First-principles data

Formula, Symmetry, System, Theory, BSE depth of the lowest-energy F K-edge XAS peak below the CBM [eV], F K-edge XLD [Mb]
OF2, Aea2, element: F, BSE on r²SCAN, 10.1, 4.17